Simulation summary

| Crystal | Case | Functional | Remark | Energy of the heaped or upright form less the flat-lying form [eV] |
|---|---|---|---|---|
| cluster of 6 Al atoms on TiN(111) where the next N layer is replaced in full by O | no reaction with the surface | DFT-PBEsol | the same calculation in r2SCAN+rVV10 missed its lab check; a larger cell may hold a lower, longer shape; an idealized termination; the flat form isn't level | 0.07 |
| 4-atom Ag cluster supported on α-cristobalite SiO2(101) with a single-silanol density of 4.9 nm⁻² | no reaction with the surface | DFT-PBEsol | the same calculation in r2SCAN+rVV10 missed its lab check; may include a change of the surface itself | -0.02 |
| a 2-atom Ta cluster on Si(111), with one CH3 on each top Si atom | unreacted with the surface | r2SCAN+rVV10 | this method missed its lab check; may include a change of the surface itself; rests on an intact structure that is metastable against reacting with the surface; a lower structure may have been missed | -0.30 |
| a 3-atom Cu cluster on bare α-Al2O3(0001) | unreacted with the surface | r2SCAN+rVV10 | this method missed its lab check; the flat form isn't level | 0.29 |